1. BI3 adsorbed on bare Cu(111), coverage 1.14 per nm², intact: rev-vdW-DF2 (remark: at best metastable, as a reacted form is lower in r2SCAN+rVV10) closest bonding distance of adsorbate B to surface Cu 2.19 Å